Calculated properties

CrSeAt (Pmmn) was studied in r2SCAN+rVV10, where its density equals 6.58 g/cm³ and its energy above competing phases equals 15 meV/atom. MgTaSbO6 (P-31m) was studied in r2SCAN+rVV10, where its density equals 6.77 g/cm³, its energy above competing phases equals 85 meV/atom and its cohesive energy equals 5.86 eV/atom.